First-principles data

## hydroxylated monoclinic HfO2(001), with 7.6 bridging OH per nm², then modified (OH replaced by Cl: 1.9 per nm²), recoil ejection of HfCl from the surface, kick along the outward normal to the group HfCl as a whole, which has 5 Hf-O bonds to the surface and whose Hf lies 2.25 Å below the highest atom, 1.06 nm² cell at 0 K, one trajectory after a recoil of 20.37 eV, the departing fragment being the kicked atoms with any ligands that hung on them, less any that have broken away
r2SCAN molecular dynamics results
remark: may be off, as the trajectory didn't conserve energy well
rise of the leaving fragment at t = 301.93 fs: 6.50 angstrom

## amorphous SiO2 bearing free OH, reconstructed and then loaded with 5.5 HF per square nanometre, recoil ejection of SiF2 from the surface, kick along the outward normal to the group SiF2 as a whole, which has 2 Si-O bonds to the surface and whose Si lies 2.10 Å below the highest atom, 1.45 nm² cell at 0 K, one trajectory after a recoil of 19.89 eV, the departing fragment being the kicked atoms with any ligands that hung on them, less any that have broken away
r2SCAN molecular dynamics results
remark: a learned potential made the glass
rise of the leaving fragment at t = 72.84 fs: 3.50 angstrom
rise of the leaving fragment at t = 95.34 fs: 4.01 angstrom
rise of the leaving fragment at t = 119.34 fs: 4.51 angstrom
rise of the leaving fragment at t = 152.34 fs: 5.02 angstrom